Calculated properties

Crystal & Symmetry & Theory & Remark & Result \\
\hline
SrAgZn$_{2}$Si$_{2}$ & P-3m1, trigonal & PET-OMat-S (machine-learned potential) & doubtful: the cell is unstable against strain in DFT & elastic constant C11 117.1 GPa; elastic constant C12 58.57 GPa; elastic constant C13 33.42 GPa; elastic constant C33 74.94 GPa; elastic constant C44 -4.59 GPa \\
InZn5 & P4/mmm & PET-OMAD-S (machine-learned potential) & - & elastic constant C11 75.26 GPa; elastic constant C12 85.88 GPa; elastic constant C13 56.75 GPa; elastic constant C33 94.03 GPa; elastic constant C44 -13.20 GPa \\
Mg$_{2}$IrSi$_{2}$ & P4/mbm, tetragonal & DFT-PBEsol & doubtful: the cell is unstable against strain in DFT & elastic constant C11 188.0 GPa; elastic constant C12 219.9 GPa; elastic constant C13 39.21 GPa; elastic constant C33 183.4 GPa; elastic constant C44 26.25 GPa \\
Mg$_{2}$HgO$_{3}$ & R-3m, rhombohedral & SevenNet-0 (machine-learned potential) & - & elastic constant C11 166.6 GPa; elastic constant C12 73.28 GPa; elastic constant C13 68.49 GPa; elastic constant C33 339.2 GPa; elastic constant C44 -3.14 GPa \\
Re$_{2}$CoGa & F-43m, cubic & SevenNet-l3i5 (machine-learned potential) & - & elastic constant C11 212.9 GPa; elastic constant C12 216.5 GPa; elastic constant C44 68.59 GPa \\
AgInSn & I4mm, tetragonal & PET-MAD-S 1.6 (machine-learned potential) & - & elastic constant C11 72.29 GPa; elastic constant C12 47.36 GPa; elastic constant C13 38.91 GPa; elastic constant C33 65.34 GPa; elastic constant C44 -13.59 GPa \\
Ca$_{2}$SnGeP$_{4}$ & I-4, tetragonal & DFT-PBEsol & doubtful: the cell is unstable against strain in DFT & elastic constant C11 123.6 GPa; elastic constant C12 50.44 GPa; elastic constant C13 35.88 GPa; elastic constant C33 34.25 GPa; elastic constant C44 14.60 GPa \\
NaLiAl$_{2}$Se$_{4}$ & I-4, tetragonal & PET-OMAD-S+D3(BJ) (machine-learned potential) & doubtful: it relaxed to a cell whose proportions differ from the given one's by over 8% & elastic constant C11 70.33 GPa; elastic constant C12 29.55 GPa; elastic constant C13 32.39 GPa; elastic constant C33 25.66 GPa; elastic constant C44 17.93 GPa \\
LiTaSe$_{2}$ & P-6m2, hexagonal & PET-OMat-S+D3(BJ) (machine-learned potential) & - & elastic constant C11 153.4 GPa; elastic constant C12 43.13 GPa; elastic constant C13 40.68 GPa; elastic constant C33 140.0 GPa; elastic constant C44 -0.15 GPa \\
LaIrZn & P-6m2 & PET-OMAD-S (machine-learned potential) & - & elastic constant C11 126.1 GPa; elastic constant C12 147.8 GPa; elastic constant C13 68.47 GPa; elastic constant C33 91.09 GPa; elastic constant C44 15.30 GPa \\
ordered Rb$_{0.5}$Na$_{0.5}$CaP & P4mm & PET-MAD-S 1.6 (machine-learned potential) & - & elastic constant C11 56.25 GPa; elastic constant C12 3.99 GPa; elastic constant C13 17.85 GPa; elastic constant C33 46.73 GPa; elastic constant C44 -96.46 GPa \\
RbNaS & F-43m, cubic & DFT-PBEsol & - & elastic constant C11 38.53 GPa; elastic constant C12 12.88 GPa; elastic constant C44 -1.88 GPa \\
SbB$_{3}$N$_{4}$ & P-4m2, tetragonal & PET-OMat-S (machine-learned potential) & - & elastic constant C11 521.9 GPa; elastic constant C12 118.8 GPa; elastic constant C13 105.4 GPa; elastic constant C33 337.7 GPa; elastic constant C44 -150.3 GPa \\
HfPtNiZn & F-43m, cubic & PET-OMat-S (machine-learned potential) & - & elastic constant C11 165.6 GPa; elastic constant C12 165.8 GPa; elastic constant C44 40.33 GPa \\
YLaInSn & F-43m, cubic & DFT-PBEsol & doubtful: the cell is unstable against strain in DFT & elastic constant C11 49.21 GPa; elastic constant C12 65.09 GPa; elastic constant C44 25.24 GPa \\
SrZnCu$_{2}$As$_{2}$ & P-3m1, trigonal & PET-OMat-S (machine-learned potential) & doubtful: the cell is unstable against strain in DFT & elastic constant C11 122.8 GPa; elastic constant C12 66.83 GPa; elastic constant C13 39.51 GPa; elastic constant C33 103.3 GPa; elastic constant C44 -108.2 GPa \\
PdSi$_{2}$ & I4/mcm, tetragonal & SevenNet-0 (machine-learned potential) & - & elastic constant C11 178.0 GPa; elastic constant C12 173.0 GPa; elastic constant C13 67.44 GPa; elastic constant C33 141.6 GPa; elastic constant C44 -2.83 GPa \\
MgYCo$_{4}$ & F-43m, cubic & DFT-HSE06 & doubtful: the run may have ended in a false, metastable or unconverged electronic or spin state & elastic constant C11 -239.9 GPa; elastic constant C12 163.4 GPa; elastic constant C44 -191.3 GPa \\
Zr$_{2}$Si$_{3}$C$_{4}$Ge & I-4m2, tetragonal & MACE-MPA-0 (machine-learned potential) & - & elastic constant C11 207.5 GPa; elastic constant C12 49.03 GPa; elastic constant C13 121.5 GPa; elastic constant C33 218.0 GPa; elastic constant C44 -11.14 GPa \\
Ba$_{2}$PdGa & R3m, rhombohedral & SevenNet-l3i5 (machine-learned potential) & - & elastic constant C11 27.07 GPa; elastic constant C12 13.56 GPa; elastic constant C13 0.12 GPa; elastic constant C33 0.11 GPa; elastic constant C44 0.00 GPa \\
Ta$_{2}$Ag & I4/mmm, tetragonal & DFT-PBEsol & doubtful: the cell is unstable against strain in DFT & elastic constant C11 321.6 GPa; elastic constant C12 121.2 GPa; elastic constant C13 122.3 GPa; elastic constant C33 275.1 GPa; elastic constant C44 72.92 GPa \\
TaZnGe$_{2}$ & P4/nmm, tetragonal & DFT-HSE06 & doubtful: the cell is unstable against strain in DFT & elastic constant C11 231.7 GPa; elastic constant C12 109.6 GPa; elastic constant C13 91.29 GPa; elastic constant C33 136.0 GPa; elastic constant C44 -43.55 GPa \\
Ag$_{2}$GeMoN$_{4}$ & I-4, tetragonal & MACE-MPA-0 (machine-learned potential) & - & elastic constant C11 93.25 GPa; elastic constant C12 62.02 GPa; elastic constant C13 63.61 GPa; elastic constant C33 97.68 GPa; elastic constant C44 -33.36 GPa \\
Ru$_{2}$Co$_{2}$PtNi & P4/mmm, tetragonal & DFT-PBEsol & doubtful: the cell is unstable against strain in DFT & elastic constant C11 184.6 GPa; elastic constant C12 356.1 GPa; elastic constant C13 215.0 GPa; elastic constant C33 365.5 GPa; elastic constant C44 148.6 GPa \\
NaOsF$_{6}$ & R-3m, rhombohedral & DFT-PBEsol & doubtful: the cell is unstable against strain in DFT & elastic constant C11 -1.53 GPa; elastic constant C12 47.93 GPa; elastic constant C13 14.67 GPa; elastic constant C33 31.45 GPa; elastic constant C44 4.80 GPa \\
Rb$_{2}$InBr$_{5}$ & P4/mmm, tetragonal & SevenNet-l3i5 (machine-learned potential) & - & elastic constant C11 16.08 GPa; elastic constant C12 1.37 GPa; elastic constant C13 4.27 GPa; elastic constant C33 33.03 GPa; elastic constant C44 -0.66 GPa; highest zone-centre vibration of the computed cell 175.4 cm⁻¹ \\
CuCoP & P4/nmm & DFT-PBEsol & doubtful: the cell is unstable against strain in DFT & elastic constant C11 243.7 GPa; elastic constant C12 148.0 GPa; elastic constant C13 141.5 GPa; elastic constant C33 340.2 GPa; elastic constant C44 -18.26 GPa \\
KMgRhH6 & F-43m & DFT-PBEsol & doubtful: the cell is unstable against strain in DFT & elastic constant C11 83.89 GPa; elastic constant C12 23.71 GPa; elastic constant C44 -70.09 GPa \\
Cu3ZnAl2 & P4/mmm & MACE-MPA-0 (machine-learned potential) & - & elastic constant C11 111.9 GPa; elastic constant C12 112.8 GPa; elastic constant C13 113.3 GPa; elastic constant C33 140.8 GPa; elastic constant C44 75.98 GPa \\
NaLaSn2O6 & R3 & DFT-PBEsol & doubtful: the cell is unstable against strain in DFT & elastic constant C11 245.4 GPa; elastic constant C12 134.7 GPa; elastic constant C13 86.53 GPa; elastic constant C33 174.6 GPa; elastic constant C44 -311.5 GPa \\
SrZnGaGe$_{2}$ & I-4m2, tetragonal & PET-MAD-S 1.6 (machine-learned potential) & doubtful: it relaxed to a cell whose proportions differ from the given one's by over 8% & elastic constant C11 56.38 GPa; elastic constant C12 62.20 GPa; elastic constant C13 41.87 GPa; elastic constant C33 50.12 GPa; elastic constant C44 15.30 GPa \\
ScPtRhIn & F-43m, cubic & MACE-MPA-0 (machine-learned potential) & doubtful: the cell is unstable against strain in DFT & elastic constant C11 133.7 GPa; elastic constant C12 143.3 GPa; elastic constant C44 82.57 GPa \\